DFT results

With DD-r²SCAN, we obtain for Sn on Hf's site in monoclinic HfO2 (P21/c) (in its lowest form at each charge) (remark: not checked against measurements) a relaxation volume ΔV$_{rel}$ of the +1 charge state, Fermi energy at the valence band edge of 0.4 Å³ and a V$_{rel}$ (q = +1, E$_{F}$ = CBM) of 1.6 Å³.

With DD-PBE0, we obtain for O interstitial defect in amorphous InGaZnO$_{4}$, cooling rate = 3 K/ps (at a site where it rests at charge 0 as a peroxide ion, with O bonded to In at 2.19 Å, In at 2.22 Å, Zn at 2.26 Å, and O bonded to Ga at 2.10 Å, Zn at 2.11 Å, Fermi level at the conduction band minimum, against ½O2) (remark: a learned potential made the glass; not checked against measurements, and a related check on crystals missed; one site in one model) an E$_{form}$, charge state 0 of 1.01 eV and an E$_{form}$, charge state -2 of -1.98 eV.